{"formula": "Li3SbO4", "sg": "P2/c", "xc": "DFT-r2SCAN", "crystallographic density Dx [g/cm3]": 4.55, "energy above the convex hull of competing phases [meV/atom]": -42, "cohesive energy of the solid [eV atom⁻¹]": 4.35}